Computed values

Nb₅Pt₃O (P6₃/mcm) / DFT-r2SCAN / mass density: 12.69 g/cc / energy relative to the most stable decomposition products: 26 meV atom⁻¹ / cohesive energy of the solid: 6.75 eV/atom / N(E_F): 0.74 per eV per atom
PbMnTeO₆ (P312) / r2SCAN+U / mass density: 6.57 g/cc / energy relative to the most stable decomposition products: -54 meV atom⁻¹; vs observed: PbMnTeO6 (kuranakhite, orthorhombic): density = 6.72 g/cm³
LaPdSbO6 (P312) / DFT-r2SCAN / mass density: 6.19 g/cc / energy relative to the most stable decomposition products: -38 meV atom⁻¹ / cohesive energy of the solid: 4.98 eV/atom
La₃PtSn (Pnma) / r2SCAN+rVV10 / mass density: 7.71 g/cc / energy relative to the most stable decomposition products: 77 meV atom⁻¹ / cohesive energy of the solid: 5.35 eV/atom / N(E_F): 0.88 per eV per atom
BaBe(PO₄)F (Cc) / DFT-r2SCAN / mass density: 4.34 g/cc / energy relative to the most stable decomposition products: -19 meV atom⁻¹ / cohesive energy of the solid: 5.86 eV/atom; vs observed: BaBe(PO4)F (babefphite, P1): density = 4.31 g/cm³ (measured specific gravity, natural mineral)
LuRu₃B₂ (P6/mmm) / DFT-r2SCAN / mass density: 10.77 g/cc / energy relative to the most stable decomposition products: 35 meV atom⁻¹ / cohesive energy of the solid: 6.44 eV/atom / N(E_F): 0.59 per eV per atom
moncheite (PtTe₂) / DFT-r2SCAN / mass density: 9.56 g/cc / energy relative to the most stable decomposition products: -79 meV atom⁻¹ / cohesive energy of the solid: 3.84 eV/atom / N(E_F): 0.38 per eV per atom; vs observed: density = 9.8 g/cm³ (CdI2 type, single crystal, slightly Pt-deficient, trace S, hydrostatic weighing)
CsYCdTe3 (Cmcm) / DFT-r2SCAN / mass density: 5.17 g/cc / energy relative to the most stable decomposition products: -17 meV atom⁻¹ / cohesive energy of the solid: 3.43 eV/atom
Ca₂AlO₄ (I4/mmm) / r2SCAN+rVV10 / mass density: 3.57 g/cc / energy relative to the most stable decomposition products: 81 meV atom⁻¹ / cohesive energy of the solid: 5.82 eV/atom / N(E_F): 0.41 per eV per atom
Cu₈Al₇ZrO₁₆ (R3̄m) / B3LYP / mass density: 5.02 g/cc / energy relative to the most stable decomposition products: 142 meV atom⁻¹
Mg₇Sc₁₆SbO₃₂ (P4̄3m) / r2SCAN0 / mass density: 3.77 g/cc / energy relative to the most stable decomposition products: 133 meV atom⁻¹
Y₄N₂Te₂S (C2/m) / DFT-r2SCAN / mass density: 5.10 g/cc / energy relative to the most stable decomposition products: 2 meV atom⁻¹ / cohesive energy of the solid: 5.69 eV/atom
Pd8CuAu2 (C2/m) / DFT-r2SCAN / mass density: 13.06 g/cc / energy relative to the most stable decomposition products: 11 meV atom⁻¹ / cohesive energy of the solid: 4.01 eV/atom / N(E_F): 1.04 per eV per atom
Fe₆₅Si₆₃ (Pm3̄m), nonmagnetic calculation / DFT-r2SCAN / mass density: 6.91 g/cc / cohesive energy of the solid: 4.92 eV/atom / N(E_F): 0.103 per eV per atom
beta-Si3N4 (P63/m), no spin / DFT-r2SCAN / mass density: 3.20 g/cc / cohesive energy of the solid: 6.02 eV/atom; vs observed: Si3N4 (hexagonal): cohesive energy = 5.93 eV per atom (atomization energy from thermochemical data at 298 K); Si3N4 (β, P63/m): density = 3200 kg/m³
ScVMoO7 (P-1) / r2SCAN+U / mass density: 3.26 g/cc / energy relative to the most stable decomposition products: 7 meV atom⁻¹
BaMn₃O₆ (C2/m) / r2SCAN+U / mass density: 5.64 g/cc / energy relative to the most stable decomposition products: 58 meV atom⁻¹ / N(E_F): 0.13 per eV per atom
Ta₂Al₃ (C2/m) / DFT-r2SCAN / mass density: 8.96 g/cc / energy relative to the most stable decomposition products: 74 meV atom⁻¹ / cohesive energy of the solid: 5.61 eV/atom / N(E_F): 0.39 per eV per atom
SrCO₂ (Imm2) / DFT-r2SCAN / mass density: 3.49 g/cc / cohesive energy of the solid: 5.63 eV/atom
La₂MoO₆ (I4₁/acd) / DFT-r2SCAN / mass density: 5.78 g/cc / energy relative to the most stable decomposition products: -56 meV atom⁻¹ / cohesive energy of the solid: 6.57 eV/atom
ScTe₃ (Cmcm) / r2SCAN+D4 / mass density: 6.31 g/cc / energy relative to the most stable decomposition products: 98 meV atom⁻¹ / N(E_F): 0.23 per eV per atom
Nb₂PdTe₆ (C2/m) / vdW-DF-cx / mass density: 7.68 g/cc / energy relative to the most stable decomposition products: 32 meV atom⁻¹ / N(E_F): 0.43 per eV per atom
CaCu6O6F2 (R-3m) / DFT-r2SCAN / mass density: 4.59 g/cc / cohesive energy of the solid: 4.15 eV/atom / N(E_F): 0.187 per eV per atom
1T-HfS2 (P-3m1) / vdW-DF3-opt2 / mass density: 6.14 g/cc / energy relative to the most stable decomposition products: -66 meV atom⁻¹; vs observed: density = 6.03 g/cm³
Heusler Co₂MnSb (Fm3̄m) / DFT-r2SCAN / mass density: 9.18 g/cc / energy relative to the most stable decomposition products: -9 meV atom⁻¹ / cohesive energy of the solid: 3.97 eV/atom / N(E_F): 0.20 per eV per atom
ScWN3 (Cc), no spin / DFT-r2SCAN / mass density: 7.76 g/cc / cohesive energy of the solid: 6.38 eV/atom
Hf₆NiSb₂ (P6̄2m) / DFT-PBEsol / mass density: 12.66 g/cc / energy relative to the most stable decomposition products: -65 meV atom⁻¹ / N(E_F): 0.59 per eV per atom
Ca2GdO3 (P-3m1) / r2SCAN+rVV10 / mass density: 5.71 g/cc / energy relative to the most stable decomposition products: 58 meV atom⁻¹ / cohesive energy of the solid: 6.05 eV/atom / N(E_F): 0.17 per eV per atom
orthorhombic I (Cmce) / r2SCAN+rVV10 / mass density: 5.18 g/cc / energy relative to the most stable decomposition products: 0 meV atom⁻¹ / cohesive energy of the solid: 1.45 eV/atom; vs observed: density = 4.953 g/cm³ (298 K, X-ray), cohesive energy = 1.13 eV per atom (enthalpy of atomization at 300 K)
InAlN₂ (Pmc2₁) / r2SCAN+rVV10 / mass density: 5.56 g/cc / energy relative to the most stable decomposition products: 36 meV atom⁻¹ / cohesive energy of the solid: 4.87 eV/atom
BaV₂O₆ (C222) / DFT-r2SCAN / mass density: 3.92 g/cc / energy relative to the most stable decomposition products: -12 meV atom⁻¹ / cohesive energy of the solid: 6.00 eV/atom
rock-salt NdBi / r2SCAN+rVV10 / mass density: 8.66 g/cc / energy relative to the most stable decomposition products: -241 meV atom⁻¹ / N(E_F): 0.12 per eV per atom